DFT results

- ordered LiInSe1.5Te0.5 (C2), in the unit cell of Li2Ga2Se3Te: r2SCAN static dielectric constant ε_0 8
- SrCu2O2 (I4_1/amd), +2% [001] uniaxial strain, lateral dimensions fixed: PBEsol static dielectric constant ε_0 14
- NaBa4CuC2O10 (I-42m), under an applied pressure of 6 GPa: r2SCAN static dielectric constant ε_0 12
- ordered Sc0.4In0.4Al0.2N (R3m), under an applied pressure of 2 GPa: r2SCAN static dielectric constant ε_0 35
- Mo3WO12 (P1), +3% biaxial strain in the (001) plane: r2SCAN static dielectric constant ε_0 17
- Ga3YN4 (R3m): r2SCAN+D3(BJ)-ATM static dielectric constant ε_0 12
- CsSnSe3 (P-1): r2SCAN static dielectric constant ε_0 10
- FrAgCu2Se2 (C2/m), +1% biaxial strain in the (010) plane: r2SCAN static dielectric constant ε_0 7